DFT results

1. CuSn3O4 [I4mm]: r²SCAN+D3(BJ) (remark: doubtful: the cell and its end members may not have kept one structure) mixing energy relative to SnO and CuO in the P4/nmm structure 16.53 meV per atom